{"formula": "Cs3Li2ZnPSeS", "sg": "No. 31", "case": "nonmagnetic calculation", "xc": "rev-vdW-DF2", "cell volume per atom [Å3/atom]": 29}